DFT results

Compound  Space group  Case  Functional  Remark  Result
Mg2YPd  Cmcm  Pt substituting for Pd, 1 in 6  BEEF-vdW  -  substitution energy -0.73 eV
K2SrPbGe2O7  P3  -  r2SCAN50  -  calculated band gap 7.62 eV
TaPd  P4/mmm  (110) surface, 7.9 Å film  DFT-LDA  -  work function 4.64 eV
CrPPd  P-62m, #189  -  PBEsol+DMFT  -  largest lasting moment of a d shell in the paramagnet 3.251 μB; largest instantaneous moment of a d shell 3.548 μB
ordered W0.6Mo0.4  R-3m, #166  -  r2SCAN meta-GGA  -  lattice constant a 4.478 Å; lattice constant c 13.70 Å; density 15.56 g/cm³; mean distance to the nearest neighbour 2.739 Å; shortest distance between two atoms 2.738 Å
(10-10)-oriented BaPd2Sb2Zr surface  P-3m1, #164  slab thickness = 11.8 Å  r2SCAN meta-GGA  -  mean distance to the nearest neighbour 2.811 Å; distance between the film's outermost nuclei 10.64 Å; shortest distance between two atoms 2.582 Å
AgPt3Sc4  R-3m, #166  W atom occupying a Sc lattice site (W_Sc) (8-fold site), 1/16 substitution  SCAN+rVV10  -  density of states within about 0.4 eV of the Fermi level 0.613 states/eV per atom
ScNi2Al  Fm-3m  (110) surface, 4.2 Å film  r2SCAN+rVV10  -  work function 3.59 eV
Zr2VN2  C2/m  (110) surface, 8.2 Å film  HSE06 hybrid DFT  -  work function 2.80 eV
Sc2TiZnN  P4/mmm  neutral Ti-on-Zn antisite, 30-atom cell  r2SCAN+rVV10  -  density of states within about 0.4 eV of the Fermi level 0.654 states/eV per atom
Hf4SbAs2P  P-6m2  Pb substituting for Sb, 1 in 4  r2SCAN meta-GGA  -  density of states within about 0.4 eV of the Fermi level 0.307 states/eV per atom
AlCr4V  P4/mmm, #123  -  GGA-PBEsol  without LO-TO splitting  top optical phonon 364 cm-1
ScHfAg  Pnma  (010) surface, 9.5 Å film  r2SCAN+D3(BJ)-ATM  -  work function 3.35 eV
Zn4SiGe3As8  C2  -  GGA-PBEsol  -  density of states within about 0.4 eV of the Fermi level 0.119 states/eV per atom; energy of mixing from ZnGeAs2 and ZnSiAs2 in the Ama2 structure 3.078 meV/atom
Hf3PtS4Te4  P2/m, #10  neutral Te monovacancy (V_Te) (site 2 of 2), 24 atoms per supercell  HSE06+D3(BJ)  doubtful: the average over energy may be far from the value at the Fermi level itself, and can even change the other way  density of states within about 0.4 eV of the Fermi level 0.246 states/eV per atom
Fe3Al (triiron aluminide)  I4/mmm, #139  (100) face, slab thickness = 10.0 Å  EAM (force field)  -  surface energy 1.48 J/m2